r²SCAN+rVV10 predicts that the etch step (*Si)2(*SiF)SiF + Cl(g) → (*Si)2SiClF + *SiF• (Cl• breaking the Si-Si dimer bond) on Si(100)-(2×1), with one F on each dimer atom (1.18 nm² cell) (remark: not checked against measurements; without the halogen atom's spin-orbit coupling) has a reaction energy (from the separated reactants to the product) of -2.31 eV.
r²SCAN on r²SCAN+rVV10 geometries predicts that the reaction Si-N + HBr → Si-Br + H-N of one molecule with one Si-N bond in amorphous Si4O5N2 network (mean over 3 typical bonds) (remark: the same calculation in r2SCAN+rVV10 missed its lab check on reaction energies; a learned potential made the glass; many such bonds gave no path; at some sites the attacked bond doesn't fully break) has a reaction energy (from the free gas and the empty glass, negative if favourable) of 1.63 eV.
r²SCAN+rVV10//rev-vdW-DF2 gives splitting of chemisorbed Al(C2H5)Cl into adsorbed Al(C2H5) and a chlorine adatom on Al-terminated NiAl(100) (remark: this method puts whole depositions too far uphill) a reaction energy (each species adsorbed separately) of -0.60 eV.
rev-vdW-DF2 gives Hhfac(ads) → hfac(ads) + H(ads) on Ir(100) (Hhfac: hexafluoroacetylacetone (enol), hfac: hexafluoroacetylacetonate) (remark: not checked against measurements) a reaction energy (each species adsorbed separately) of -0.14 eV.
r²SCAN+rVV10//rev-vdW-DF2 gives the reaction SiI2N(CH3)2* → N(CH3)2* + SiI2* on Mo/Si-terminated tetragonal MoSi2(110) (remark: not checked against measurements; an adsorbate has partly split) a reaction energy (each species adsorbed separately) of 0.62 eV.
RPBE//rev-vdW-DF2 predicts that HCHO* → CH2* + O* on the Al-terminated D0₂₃ ZrAl3(110) surface (remark: not checked against measurements) has a reaction energy (each species adsorbed separately) of -1.77 eV.
rev-vdW-DF2 predicts that the splitting of surface-bound SiH2I2 into surface-bound SiHI2 and H on the Ni/Si-terminated (111) face of NiSi already carrying 5.2 adsorbed iodine atoms per square nanometer (1.16 nm² cell) (remark: not checked against measurements; it may split as it lands; the layer rearranges into a higher form than its reference, and a lower one may exist; an adsorbed state may be short-lived) has a reaction energy (each species adsorbed separately) of 0.05 eV.
optB88-vdW//rev-vdW-DF2 gives the surface reaction CH3OH_ads → CH3_ads + OH_ads on Ru(0001) with an O precoverage of 11.8 × 10¹⁴ atoms/cm² (1.02 nm² cell) (remark: not checked against measurements) a reaction energy (each species adsorbed separately) of 0.47 eV.
optB88-vdW//rev-vdW-DF2 predicts that the dissociation of adsorbed AlH(CH3)2 into adsorbed AlH(CH3) and CH3 on the Al/Sc-terminated Al3Sc(111) surface already bearing 8.6 CH3 per nm² (1.16 nm² cell) (remark: this method puts whole depositions too far uphill; the layer rearranges into a higher form than its reference, and a lower one may exist) has a reaction energy (each species adsorbed separately) of 1.17 eV.
optB88-vdW//rev-vdW-DF2 predicts that the reaction HfCp2(NH)* → HfCp2* + NH* on Hf/N-terminated HfN(100) (remark: this method puts whole depositions too far uphill; an adsorbate's ring lies on the surface, and has nearly left its metal) has a reaction energy (each species adsorbed separately) of 1.56 eV.
RPBE//rev-vdW-DF2 gives the loss of one H atom from adsorbed BH3 to the Mo(110) surface, leaving BH2* and H*, at an oxygen precoverage of 10.7 atoms per nm² (1.12 nm² cell) (remark: not checked against measurements; the layer rearranges into a higher form than its reference, and a lower one may exist; the layer rearranges into a lower form than its reference; the layer has a lower arrangement that the search missed) a reaction energy (each species adsorbed separately) of -0.11 eV.
r²SCAN+rVV10//rev-vdW-DF2 predicts that the elementary step SiI3OCH3* → SiI2OCH3* + I* on the Si-terminated (210) surface of HfSi (cell with b < c < a) (remark: not checked against measurements; an adsorbate has partly split) has a reaction energy (each species adsorbed separately) of -1.05 eV.
rev-vdW-DF2 on r²SCAN+rVV10 geometries gives the reaction Si-Si + H2S → Si-SH + H-Si of one molecule with one Si-Si bond in hydrogenated amorphous SiC with 42 atomic percent hydrogen (simulated as Si40C44H60) (at one 2.39 Å bond picked as typical, with the attacked Si bonded to 1 H, 2 C and 1 Si, and the leaving Si to 2 C and 2 Si at angles of 95°, 115° and 130° to the bond) (remark: the same calculation in r2SCAN+rVV10 missed its lab check on reaction energies; the glass is a bond-switching model) a reaction energy (from the free gas and the empty glass, negative if favourable) of 1.31 eV.
r²SCAN+rVV10//rev-vdW-DF2 gives the reaction Rh(CH2CHCH2)2* + O* → Rh(CH2CHCH2)* + CH2CH(CH2)O* on the Rh(100) surface (remark: this method puts whole depositions too far uphill) a reaction energy (each species adsorbed separately) of 0.70 eV.
r²SCAN+rVV10//rev-vdW-DF2 gives the reaction SiHOCH(CH3)2* → SiOCH(CH3)2* + H* on Si/Ti-terminated Ti5Si3(0001) (remark: not checked against measurements; run without spin, with rev-vdW-DF2's change with spin added; the program warned about an electronic state) a reaction energy (each species adsorbed separately) of -0.60 eV.
PBE0-D3(BJ) on r²SCAN+rVV10 geometries gives the reaction Si-H + H2S → Si-SH + H2 of one molecule with one Si-H bond in hydrogenated amorphous silicon, with 10% H (modelled as H12Si108) (at one 1.49 Å bond picked for a low transition state, with the attacked Si bonded to 1 H and 3 Si, and the leaving H to 1 Si) (remark: the same calculation in r2SCAN+rVV10 missed its lab check on reaction energies; a learned potential made the glass; some cells of the glass have a lower form) a reaction energy (from the free gas and the empty glass, with the by-product removed to the gas, negative if favourable) of -0.47 eV.